* freestanding (101)-oriented tetragonal Hf₀.₅Zr₀.₅O₂ (P42/nmc) thin film with a thickness of 5 cation layers, indexed on a 3.6 × 3.6 × 5.2 Å cell, Hf and Zr in alternate planes, with 1 × (O added as a peroxide) on each face per 45 Å² cell: PBEsol on r2SCAN+rVV10 geometries (remark: not checked against measurements; the bare film is only metastable) energy change from the bare film (per O added as a peroxide, taking up O2, negative if favorable) -0.192 eV